| crystal | case | theory | remark | result |
|---|---|---|---|---|
| amorphous SiO2 with 4.1 OH per nm² | reaction [C6H5O]* + Ru(EtCp)2 → EtCp* + [C6H5O]Ru(EtCp) (Ru(EtCp)2 = bis(ethylcyclopentadienyl)ruthenium) at a full inhibitor layer of phenol (bound by phenol + OH* → C6H5O* + H2O; 4.1 per nm²), 1.45 nm² cell, gas at 10 Pa | transition-state theory on ωB97M-V//r2SCAN+rVV10 | not checked against measurements; from a constrained structure, not a true saddle; one patch of a glass that a learned potential made; the final products' energy is unknown; the slab has a lower form; with estimated vibrations | log10 of the net rate per site in s⁻¹ at 150 °C, ignoring competing reactions -60.0; log10 of the net rate per site in s⁻¹ at 250 °C, ignoring competing reactions -49.2; log10 of the net rate per site in s⁻¹ at 350 °C, ignoring competing reactions -41.8 |
| clean (111) facet of Cu | reaction Ru(chd)(CO)3 → Ru(chd)(CO)2* + CO* (Ru(chd)(CO)3 = tricarbonyl(1,3-cyclohexadiene)ruthenium) at a full inhibitor layer of aniline (bound by aniline → C6H6N* + ½ H2; 5.4 per nm²), less one molecule per cell,, 1.48 nm² surface unit cell, gas-phase pressure of 10 Pa | transition-state theory on optB88-vdW//r2SCAN+rVV10 | not checked against measurements; from a constrained structure, not a true saddle; the final products' energy is unknown; with estimated vibrations | log10 of the net rate per site in s⁻¹ at 150 °C, ignoring competing reactions -28.5; log10 of the net rate per site in s⁻¹ at 250 °C, ignoring competing reactions -23.4; log10 of the net rate per site in s⁻¹ at 350 °C, ignoring competing reactions -19.9 |
| amorphous HfO2 surface bearing 6.7 OH groups per nm² | reaction [C6H6N]* + Hf(NO3)4 → NO3* + [C6H6N]Hf(NO3)3 at a full inhibitor layer of aniline (bound by aniline + OH* → C6H6N* + H2O; 4.2 per nm²), less one molecule per cell,, 1.19 nm² surface unit cell, gas-phase pressure of 10 Pa | transition-state theory on optB88-vdW//r2SCAN+rVV10 | not checked against measurements; from a constrained structure, not a true saddle; in the adsorbed product the ligand only bridges to the surface; one patch of a glass that a learned potential made; with estimated vibrations | log10 of the net rate per site in s⁻¹ at 150 °C, ignoring competing reactions -3.5; log10 of the net rate per site in s⁻¹ at 250 °C, ignoring competing reactions -3.6; log10 of the net rate per site in s⁻¹ at 350 °C, ignoring competing reactions -3.6 |
| bare Mo(110) | reaction CoCp(CO)2 → C7H4CoO2* + H* (by C-H scission; CoCp(CO)2 = dicarbonyl(cyclopentadienyl)cobalt), 1.12 nm² cell, gas at 10 Pa | transition-state theory on r2SCAN+rVV10 | this method missed its lab check on sticking probabilities; a structure isn't fully relaxed; assumes that the H is carried off; the adsorbed molecule has a nearly broken bond; with estimated vibrations | log10 of the net rate per site in s⁻¹ at 150 °C, ignoring competing reactions 4.2; log10 of the net rate per site in s⁻¹ at 250 °C, ignoring competing reactions 4.2; log10 of the net rate per site in s⁻¹ at 350 °C, ignoring competing reactions 4.2; log10 of the net rate per site in s⁻¹ at 450 °C, ignoring competing reactions 4.2 |
| clean (110) facet of W | reaction MoO2(acac)2 → MoO(acac)2* + O* (MoO2(acac)2 = bis(acetylacetonato)dioxomolybdenum) at a full inhibitor layer of butanethiol (bound by BuSH → C4H9S* + ½ H2; 6.1 per nm²), less one molecule per cell,, 1.48 nm² surface unit cell, gas-phase pressure of 10 Pa | transition-state theory on r2SCAN+rVV10 | not checked against measurements; from a constrained structure, not a true saddle; the inhibitors move aside, over an unknown barrier; the product can fall back, so it assumes a further step that takes 1 s; the reference layer relaxed to a lower form; the top may be a constrained point on the way into the layer; with estimated vibrations | log10 of the net rate per site in s⁻¹ at 150 °C, ignoring competing reactions -31.0; log10 of the net rate per site in s⁻¹ at 250 °C, ignoring competing reactions -27.3; log10 of the net rate per site in s⁻¹ at 350 °C, ignoring competing reactions -26.0 |
| OH-covered wurtzite CoO(0001) (5.7 bridging OH/nm²) as a model for the native oxide on Co | reaction HfCl4 → HfCl3* + Cl* at a full inhibitor layer of 3-hexyne (bound by hexyne + H* → C6H11*; 2.8 per nm²), 1.40 nm² surface unit cell, gas-phase pressure of 10 Pa | transition-state theory on HSE06-D3(BJ)//r2SCAN+rVV10 | not checked against measurements; from a constrained structure, not a true saddle; in the adsorbed product the ligand only bridges to the surface; the product can fall back, so it assumes a further step that takes 1 s; the top may be a constrained point on the way into the layer; the top of the way in, as none of the reaction's own was located; with estimated vibrations | log10 of the net rate per site in s⁻¹ at 150 °C, ignoring competing reactions -5.9; log10 of the net rate per site in s⁻¹ at 250 °C, ignoring competing reactions -7.2; log10 of the net rate per site in s⁻¹ at 350 °C, ignoring competing reactions -8.1 |
| clean TiN(100) surface | reaction [C5H7O2]* + Ru(cymene)(chd) → [C5H7O2]Ru(cymene)* + chd (Ru(cymene)(chd) = (1,3-cyclohexadiene)(p-cymene)ruthenium) at a full inhibitor layer of acetylacetone (enol) (bound by Hacac → C5H7O2* + ½ H2; 3.4 per nm²), less one molecule per cell,, 1.78 nm² surface unit cell, gas-phase pressure of 10 Pa | transition-state theory on optB88-vdW//r2SCAN+rVV10 | not checked against measurements; a higher saddle may lie on the way; a spectator ligand has slipped on or left its metal; from a constrained structure, not a true saddle; its electronic state is in doubt; with estimated vibrations | log10 of the net rate per site in s⁻¹ at 150 °C, ignoring competing reactions -26.1; log10 of the net rate per site in s⁻¹ at 250 °C, ignoring competing reactions -21.6; log10 of the net rate per site in s⁻¹ at 350 °C, ignoring competing reactions -18.5 |
| Al2O3 (amorphous, bare surface) | reaction Ru(dmbd)(CO)3 → RuC9H10O3* (in which its C bonds to the surface's O; Ru(dmbd)(CO)3 = tricarbonyl(2,3-dimethylbutadiene)ruthenium), 1.11 nm² surface unit cell, gas-phase pressure of 10 Pa | transition-state theory on optB88-vdW//r2SCAN+rVV10 | r2SCAN+rVV10 missed its lab check on sticking probabilities; one patch of a glass that a learned potential made; the product can fall back, so it assumes a further step that takes 1 s | log10 of the net rate per site in s⁻¹ at 150 °C, ignoring competing reactions -3.0; log10 of the net rate per site in s⁻¹ at 250 °C, ignoring competing reactions -5.4; log10 of the net rate per site in s⁻¹ at 350 °C, ignoring competing reactions -7.1; log10 of the net rate per site in s⁻¹ at 450 °C, ignoring competing reactions -8.3 |
| clean (0001) facet of Ru | reaction Ru(tmm)(CO)3 → C7H5O3Ru* + H* (by C-H scission; Ru(tmm)(CO)3 = tricarbonyl(trimethylenemethane)ruthenium) at a full inhibitor layer of butyltrihydroxysilane (bound by Si(nBu)(OH)3 → SiC4H11O3* + ½ H2; 5.1 per nm²), 1.57 nm² surface unit cell, gas-phase pressure of 10 Pa | transition-state theory on optB88-vdW//r2SCAN+rVV10 | not checked against measurements; from a constrained structure, not a true saddle; the final products' energy is unknown; the inhibitors move aside, over an unknown barrier; with estimated vibrations | log10 of the net rate per site in s⁻¹ at 150 °C, ignoring competing reactions -46.0; log10 of the net rate per site in s⁻¹ at 250 °C, ignoring competing reactions -37.5; log10 of the net rate per site in s⁻¹ at 350 °C, ignoring competing reactions -31.6 |
| amorphous MoO3 with 4.1 OH per nm² (a model of molybdenum's native oxide) | reaction Ru(tmm)(CO)3 → Ru(tmm)(CO)2* + CO (Ru(tmm)(CO)3 = tricarbonyl(trimethylenemethane)ruthenium) at a full inhibitor layer of bis(dimethylamino)dimethylsilane (bound by SiMe2(NMe2)2 + H* → SiC4H12N* + C2H7N; 2.0 per nm²), less one molecule per cell,, 1.46 nm² cell, gas at 10 Pa | transition-state theory on optB88-vdW//r2SCAN+rVV10 | not checked against measurements; an unconfirmed saddle; one patch of a glass that a learned potential made; with estimated vibrations | log10 of the net rate per site in s⁻¹ at 150 °C, ignoring competing reactions -8.8; log10 of the net rate per site in s⁻¹ at 250 °C, ignoring competing reactions -7.0; log10 of the net rate per site in s⁻¹ at 350 °C, ignoring competing reactions -5.8 |
| amorphous Si3N4 with 4.3 NH2 and 4.3 NH per nm² | reaction N-H* + Hf(NMe2)4 → N-Hf(NMe2)3* + HNMe2 (Hf(NMe2)4 = tetrakis(dimethylamido)hafnium) at a full inhibitor layer of (3-aminopropyl)triethoxysilane (bound by APTES → SiC9H22NO3* + H*; 1.7 per nm²), less one molecule per cell,, 1.16 nm² cell, gas at 10 Pa | transition-state theory on HSE06-D3(BJ)//r2SCAN+rVV10 | not checked against measurements; its edge-sharing tetrahedra may be unusually reactive; one patch of a glass that a learned potential made; the slab has a lower form; with estimated vibrations | log10 of the net rate per site in s⁻¹ at 150 °C, ignoring competing reactions 0.3; log10 of the net rate per site in s⁻¹ at 250 °C, ignoring competing reactions -1.3; log10 of the net rate per site in s⁻¹ at 350 °C, ignoring competing reactions -2.4 |
| Si(100)-(2×1), with one Cl on each dimer atom | reaction Cl* + HfCp(NMe2)3 → NMe2* + Hf(C5H5)Cl(NMe2)2 (HfCp(NMe2)3 = (cyclopentadienyl)tris(dimethylamido)hafnium), 1.18 nm² cell, gas at 10 Pa | transition-state theory on HSE06-D3(BJ)//r2SCAN+rVV10 | r2SCAN+rVV10 missed its lab check on sticking probabilities; a lower path may exist; an electron probably moves on adsorption | log10 of the net rate per site in s⁻¹ at 150 °C, ignoring competing reactions -13.4; log10 of the net rate per site in s⁻¹ at 250 °C, ignoring competing reactions -11.6; log10 of the net rate per site in s⁻¹ at 350 °C, ignoring competing reactions -10.4; log10 of the net rate per site in s⁻¹ at 450 °C, ignoring competing reactions -9.7 |
| disordered RuO2 layer on Ru(0001), with 3.8 OH per nm² (a model of ruthenium's native oxide) | reaction RuCpEt(CO)2 → Ru(C5H5)Et(CO)* + CO* (RuCpEt(CO)2 = dicarbonyl(cyclopentadienyl)(ethyl)ruthenium), 1.57 nm² cell, gas at 10 Pa | transition-state theory on optB88-vdW//r2SCAN+rVV10 | r2SCAN+rVV10 missed its lab check on sticking probabilities; its electronic state is in doubt; one patch of a glass that a learned potential made; the product can fall back, so it assumes a further step that takes 1 s; with estimated vibrations | log10 of the net rate per site in s⁻¹ at 150 °C, ignoring competing reactions -8.7; log10 of the net rate per site in s⁻¹ at 250 °C, ignoring competing reactions -9.9; log10 of the net rate per site in s⁻¹ at 350 °C, ignoring competing reactions -10.7; log10 of the net rate per site in s⁻¹ at 450 °C, ignoring competing reactions -11.2 |
| hydroxylated hexagonal La2O3(0001), with 10.0 OH per nm² | reaction HfCl4 → HfCl3* + Cl* at a full inhibitor layer of aniline (bound by aniline + OH* → C6H6N* + H2O; 3.3 per nm²), 1.20 nm² cell, gas at 10 Pa | transition-state theory on optB88-vdW//r2SCAN+rVV10 | not checked against measurements; a surface atom is drawn up, over an unknown barrier; from a constrained structure, not a true saddle; other bonds change too; the product can fall back, so it assumes a further step that takes 1 s; the slab has a lower form; the surface has many forms, and lower ones may exist; the top may be a constrained point on the way into the layer; with estimated vibrations | log10 of the net rate per site in s⁻¹ at 150 °C, ignoring competing reactions -2.3; log10 of the net rate per site in s⁻¹ at 250 °C, ignoring competing reactions -3.3; log10 of the net rate per site in s⁻¹ at 350 °C, ignoring competing reactions -5.0 |